HSE12s predicts that PtPd$_{5}$ (space group P-6m2) has a density of states within about 0.2 eV of the Fermi energy of 1.553 states/eV per atom. r²SCAN predicts that Zr$_{5}$TiZn$_{4}$(110) (space group P4/mmm) (6.9-Å-thick slab) has a mean nearest-neighbor separation of 2.817 Å, a slab thickness between the outermost nuclei of 4.815 Å and a shortest interatomic contact of 2.750 Å. r²SCAN predicts that Sc5PdGa4 (space group P4/mmm) has a lattice parameter a of 3.352 Å and a unit-cell edge length c of 16.49 Å. GGA-PBEsol gives the (10-10) surface of Cu3Sn2Bi (space group P63/mmc) (10.9 Å film) a surface energy σ of 0.74 J/m^2. DD-r2SCANH predicts that alpha-TeO$_{2}$ has a calculated widest band gap in the vicinity of the Fermi level of 4.827 eV and a calculated ε(lowest unoccupied) − ε(highest occupied) of 4.827 eV. In experiments on it, the optical gap is 3.75 eV (α). SevenNet-0 (machine-learned potential) predicts that Co$_{8}$P$_{8}$Te$_{5}$Se$_{3}$ (space group P1) has a transverse wave speed c$_{T}$ in a polycrystalline solid of 2.320 km s⁻¹ and a Debye temperature from elastic constants of 308.3 K. SG4 predicts that a neutral strontium-site vacancy (VSr) in SrCa$_{3}$Zn$_{2}$ (space group P4mm) (24-atom supercell, referenced to the pure elements) has a ΔE$_{f}$ of 1.57 eV. r2SCAN+D3(BJ)-ATM gives Sc substituting for Zr in ZrB2 (space group P-3m1) (1 in 18) an energy of substitution of 0.10 eV. WC gives Mg$_{2}$Zn$_{3}$S$_{3}$Te$_{2}$(11-20) (space group R3m) (4.1-Å-thick slab) an ionization energy of 5.93 eV. vdW-DF2 predicts that the (110) surface of Ni2Ge3O8 (space group C2/m) (14.6 Å film) has a magnetic moment of 0.31 Bohr magnetons per atom. r²SCAN predicts that Pd substituting for Cu in TiIr2Cu (space group P4/mmm) (1 in 8) has a density of states within about 0.4 eV of the Fermi energy of 0.696 states/eV per atom. HISS gives HgZn$_{4}$SeTe$_{4}$ (space group Cm) a calculated energy band gap of 1.66 eV. HSE predicts that H$_{2}$CuSe$_{2}$O$_{6}$ (space group P2$_{1}$/c) (remark: not the ground state; doubtful) has a calculated widest band gap in the vicinity of the Fermi level of 3.613 eV. HSE predicts that GdNbO$_{4}$(101) (space group I4$_{1}$/a) (14.2-Å-thick slab) has a magnetic moment of 1.17 Bohr magnetons per atom. TM gives a neutral rhodium-site vacancy (VRh) in WMoRh$_{2}$ (space group I4/mmm) (32-site supercell) a density of states within about 0.4 eV of the Fermi energy of 0.683 states/eV per atom. r²SCAN gives the (110) surface of monoclinic HfO2 (space group P21/c) (10.8 Å film) an ionization energy of 6.14 eV. GGA-PBEsol predicts that Pb$_{2}$TaRuO$_{6}$ (space group R-3) (remark: without LO-TO splitting) has a highest Γ-point phonon frequency of 787 cm^-1. r2SCAN+rVV10 predicts that an antimony dopant on a sulfur site (SbS) (site 2 of 3) in Y$_{3}$CuSiS$_{7}$ (space group P6$_{3}$) (substitution level 1/14) has a net μ$_{spin}$ per cell of 1 μB and a maximum local spin moment of 0.217 μB. WC gives a neutral aluminum-site vacancy (VAl) (2-fold site) in SrNi$_{2}$Al$_{9}$ (space group P6/mmm) (24-atom supercell, referenced to the pure elements) (remark: doubtful: it includes the strain energy of another functional's geometry) a ΔE$_{f}$ of 0.97 eV. HSE gives a neutral sulfur-site vacancy (VS) (site 3 of 8) in Cd$_{3}$Hg$_{2}$Zn$_{3}$S$_{8}$ (space group P3m1) (48-atom supercell, referenced to the pure elements) (remark: doubtful: it includes the strain energy of another functional's geometry) a ΔE$_{f}$ of 1.38 eV. r²SCAN predicts that Ir$_{2}$CoPt(110) (space group P4mm) (5.7-Å-thick slab) (remark: doubtful: it includes the strain energy of another functional's geometry) has a surface energy σ of 2.65 J/m^2. r2SCAN+SOC predicts that a neutral silicon-site vacancy (VSi) (5-fold site) in La$_{2}$Ir$_{4}$GaSi$_{3}$ (space group P-4m2) (30-site supercell) has a density of states within about 0.4 eV of the Fermi energy of 0.457 states/eV per atom. PET-OMat-S (machine-learned potential) gives Zr2PtSi2Ge (space group Pmn21) a formation energy from the elements of -0.78 eV per atom. r2SCAN+SOC predicts that TiCoPtCu (space group Pmmm) has a density of states within about 0.4 eV of the Fermi energy of 0.397 states/eV per atom. optB88-vdW predicts that Al$_{3}$GaPAs$_{2}$Sb (space group P1) has an electron effective mass m* of 0.12 m₀. PET-MAD-S 1.6 (machine-learned potential) gives Cs$_{2}$HfCl$_{4}$Br$_{2}$ (space group C2/m) (remark: without LO-TO splitting) a highest Γ-point phonon frequency of 309 cm^-1. r²SCAN predicts that a copper dopant on a zinc site (CuZn) (site 2 of 2) in BeZnTe$_{2}$ (space group Cm) (substitution level 1/8) has an energy of substitution of 1.30 eV. r2SCAN-L gives Cr$_{3}$Si (space group Pm-3n) a density of states within about 0.4 eV of the Fermi energy of 0.692 states/eV per atom. GGA-PBEsol predicts that HfZr$_{2}$N (space group Immm) has a density of states within about 0.4 eV of the Fermi energy of 0.595 states/eV per atom. GGA-PBEsol gives MgHfZrZn (space group P4mm) a mean atomic volume of 19.6 Å3/atom. HSE predicts that neutral hydrogen in an interstitial position (H$_{i}$) in Y$_{8}$Si$_{3}$Te$_{3}$Se (space group R-3m) (30-atom supercell, referenced to the pure elements) (remark: doubtful: it includes the strain energy of another functional's geometry) has a ΔE$_{f}$ of -0.52 eV. HSE12s gives Ag$_{3}$Cu$_{4}$(100) (space group I4/mmm) (7.1-Å-thick slab) a calculated energy band gap of 0.00 eV.